First-principles data

MoO₂I⁻ + Cl dissociation channel of electron attachment to an isolated MoO₂ClI molecule
functional: CCSD(T)//ωB97X-D3(BJ)
remark: not checked against measurements; some of this molecule's thresholds have a large triples correction
0 K thermochemical threshold energy: 1.60 eV

gas-phase ion-pair formation e⁻ + TiF4(PMe3) → TiF4⁻ + PMe3⁺ + e⁻
functional: B2GP-PLYP-D3(BJ)//ωB97X-D3(BJ)
remark: not checked against measurements
0 K thermochemical threshold energy: 6.80 eV

gas-phase electron-impact dissociative ionization e + VOBr₃ → VOBr₂⁺ + Br + 2e
functional: PBE0-D3(BJ)//ωB97X-D3(BJ)
remark: not checked against measurements
0 K thermochemical threshold energy: 12.26 eV

the gas-phase dissociative ionization e⁻ + GaMe3(AsH3) → GaMe3⁺ + AsH3 + 2 e⁻
functional: PBE0-D3(BJ)//ωB97X-D3(BJ)
remark: not checked against measurements
0 K thermochemical threshold energy: 8.71 eV

gas-phase ion-pair formation e⁻ + GeHMe2Cl → GeHMe2⁺ + Cl⁻ + e⁻
functional: B2GP-PLYP-D3(BJ)//ωB97X-D3(BJ)
remark: not checked against measurements
0 K thermochemical threshold energy: 7.55 eV

the gas-phase ion-pair formation e⁻ + Pt(PF3)4 → Pt(PF3)3⁺ + PF3⁻ + e⁻
functional: B2GP-PLYP-D3(BJ)//ωB97X-D3(BJ)
remark: not checked against measurements
0 K thermochemical threshold energy: 10.22 eV

O⁺ fragment ion production via e⁻ + AlOF₂ → AlF₂ + O⁺ + 2e⁻ in the gas phase
functional: PBE0-D3(BJ)//ωB97X-D3(BJ)
remark: not checked against measurements
0 K thermochemical threshold energy: 18.23 eV

dissociative electron attachment to gas-phase CF₃CH₂OCF₂CHF₂ producing CHF₂CF₂O⁻ and CF₃CH₂, parent molecule: 1,1,2,2-tetrafluoroethyl 2,2,2-trifluoroethyl ether
functional: ωB97M-V//ωB97X-D3(BJ)
remark: not checked against measurements
0 K thermochemical threshold energy: -0.33 eV